We ran harmonic transition-state theory on optB88-vdW//rev-vdW-DF2 on the surface reaction CH3(ads) + O(ads) → CH2(ads) + OH(ads) on Ru(0001) (remark: the same calculation in rev-vdW-DF2 missed its lab check on barriers) and found that its log10(kf/s⁻¹) at 200 °C, per site at unit coverages is -2.3, its log10(kf/s⁻¹) at 300 °C, per site at unit coverages is 0.4, its log10(kf/s⁻¹) at 400 °C, per site at unit coverages is 2.3 and its log10 of the reverse reaction rate per site in s⁻¹ at unit coverages and 300 °C is 4.8.